DFT results

[vdW-DF2] trigonal In₂CuSnNi₂ (P3m1) (remark: doubtful: it includes the strain energy of another functional's geometry): heat of formation = 0.21 eV/atom
[GGA-PBEsol] tetragonal Al₃Pd₄La₂Si (P-4m2): heat of formation = -0.87 eV/atom
[r2SCAN+rVV10] trigonal In₃Se₂S (P3m1) (remark: doubtful: it includes the strain energy of another functional's geometry): heat of formation = -0.67 eV/atom
[PET-MAD-S 1.6+D3(BJ) (machine-learned potential)] monoclinic MgSrBa₂S₄ (P2/m): heat of formation = -2.26 eV/atom
[r²SCAN] orthorhombic Pb₂Au₅Ca (Immm): heat of formation = -0.29 eV/atom
[PET-OMat-S (machine-learned potential)] rhombohedral In₂NiCo₂ (R3m): heat of formation = 0.19 eV/atom
[RPA@r2SCAN] tetragonal BiIn₃Te₄ (I4/mmm): heat of formation = -0.28 eV/atom
[GGA-PBEsol] monoclinic BiBa₅SbO₂ (Cm): heat of formation = -1.72 eV/atom
[r²SCAN] tetragonal CuAg₂Ta (P4/mmm): heat of formation = 0.26 eV/atom
[GGA-PBEsol] tetragonal SnTi₅Si₂ (I4/mcm): heat of formation = -0.68 eV/atom
[HSE] rhombohedral InCaCl₃ (R3m): heat of formation = -1.88 eV/atom
[optPBE-vdW] monoclinic IrLaMgGe₂ (C2) (remark: doubtful: it includes the strain energy of another functional's geometry): heat of formation = -0.65 eV/atom
[rev-vdW-DF2] AlPSe (P21/m): heat of formation = -0.50 eV/atom
[GGA-PBEsol] tetragonal Fe₂Sr₃O₄Br₂ (I4/mmm): heat of formation = -2.08 eV/atom
[PET-OMat-S (machine-learned potential)] orthorhombic In₂Ag₃ (Fddd): heat of formation = 0.01 eV/atom
[WC] B7N5P2 (R3m) (remark: doubtful: it includes the strain energy of another functional's geometry): heat of formation = -0.83 eV/atom
[r²SCAN] monoclinic Zn₅Mg₂STe₆ (Cm): heat of formation = -0.74 eV/atom
[LDA] trigonal Ga₂Li₂MgSr (P-3m1) (remark: doubtful: it includes the strain energy of another functional's geometry): heat of formation = -0.27 eV/atom
[r²SCAN] monoclinic HgAg₂SiS₂Se₂ (C2): heat of formation = -0.37 eV/atom
[r²SCAN] BaSF6 (C2) (remark: doubtful: it includes the strain energy of another functional's geometry): heat of formation = -2.54 eV/atom
[OFR2] monoclinic Mo₅Ta₂ (C2/m): heat of formation = -0.14 eV/atom
[SCAN+rVV10] monoclinic PtTiO₄ (P2/m): heat of formation = -2.12 eV/atom
[GGA-PBEsol] triclinic HgAu₂SiSeTe₃ (P1): heat of formation = -0.02 eV/atom
[HSE] Pt3AgSi6 (R-3m) (remark: doubtful: it includes the strain energy of another functional's geometry): heat of formation = -0.41 eV/atom
[MACE-MPA-0+D3(BJ) (machine-learned potential)] tetragonal Y₄Ac₂O₈IBr (I4/mmm): heat of formation = -3.32 eV/atom
[r²SCAN] cubic AlCuPtSc (F-43m): heat of formation = -0.87 eV/atom
[MACE-MPA-0 (machine-learned potential)] cubic SnPb₇Te₈ (Fm-3m): heat of formation = -0.42 eV/atom
[LDA] cubic OsBe₄Ge (F-43m): heat of formation = -0.18 eV/atom
[GGA-PBEsol] orthorhombic Sn₂ZnSr (Cmcm): heat of formation = -0.44 eV/atom
[RPA@PBEsol] TiIr2Al (Fm-3m) (remark: doubtful: it includes the strain energy of another functional's geometry): heat of formation = -0.91 eV/atom
[r²SCAN] rhombohedral Sn₄Cu₂Pd (R-3m): heat of formation = -0.10 eV/atom
[r²SCAN] rhombohedral Co₃Fe₂ (R-3m): heat of formation = -0.16 eV/atom